Calculated properties

[PBEsol] rhombohedral Li2CaAg2As2 (space group No. 166), +1.5% uniaxial strain along [0001]: mean atomic volume = 18.4 A^3/atom
[PBEsol] hexagonal ZrCoSi (space group No. 186): mean atomic volume = 14.7 A^3/atom
[EAM (force field)] CuZr (space group Cmcm) (remark: doubtful: it relaxed to a cell whose proportions differ from the given one's by over 8%): mean atomic volume = 18.2 A^3/atom
[CHGNet 0.3.0 (machine-learned potential)] monoclinic NiPtAu2Ag4 (space group No. 6), +1.5% biaxial strain in the (001) plane: mean atomic volume = 17.0 A^3/atom